Calculated properties

According to r²SCAN, ZrTh6CeO16 [R-3m] has an electronic permittivity by r2SCAN of 4.93.

At the r²SCAN level, Ni2AcSb2 [P4mm] shows a density of 8.39 g/cm³, an energy above competing phases of 127 meV/atom, a cohesive energy of 4.17 eV/atom and a states at Fermi level of 0.67 per eV per atom.

According to r²SCAN+U, scaled to measurement, Lu2CaO4 [Fd-3m] has an energy of Mn²⁺'s emission from r2SCAN+U of 2.69 eV.

At the r²SCAN level, GaZn3AgS5 [P1] shows a volume of 20.4 Å³ per atom.

At the r²SCAN level, CsBiO5S [P-1] shows a volume of 18.1 Å³ per atom.

At the r²SCAN+rVV10 level, Al32Na5Ge4 [P-4m2] shows a bulk modulus of 56 GPa.

According to r²SCAN, a (123)-oriented surface of SnBeZnSiN4 [I-4] (remark: may be polar) has a surface energy of 2.42 J/m².

According to GGA-PBEsol, HfGe2 [P6222] has a bulk modulus of 129 GPa.

According to r²SCAN+rVV10, AlPtCu2 [I-4m2] has a bulk modulus of 190 GPa.

According to G0W0 from r²SCAN, CaNaP [P-62m] has a least direct gap by G0W0 from r2SCAN of 2.59 eV and an excess of the least direct gap over the band gap by G0W0 from r2SCAN of 0.00 eV.

At the r²SCAN level, Fe3Y [R-3m] shows a volume of 15.7 Å³ per atom.

According to HSE06+D3, MnO3Cl [Cmc21] has a volume of 17.7 Å³ per atom.

At the r²SCAN level, Ti2CrN3 [Immm] shows a density of 5.65 g/cm³, an energy above competing phases of 35 meV/atom, a cohesive energy of 6.08 eV/atom and a states at Fermi level of 0.34 per eV per atom.

At the RPBE level, a (0001)-oriented surface of PtTe [R-3m] shows an adsorption energy of O by RPBE of 2.08 eV.

At the r²SCAN+rVV10 level, a (102)-oriented surface of Ac2BaGeSe2 [Pmmn] shows a surface energy of 0.75 J/m².

According to r²SCAN, a dilute Al solute in HfGe [Pnma] has a heat of solution of Al of 0.09 eV, a heat of solution of Al at saturation of 0.44 eV, a change of volume by one atom of Al of 0.8 Å³ and a binding energy of Al with a vacancy of -0.13 eV.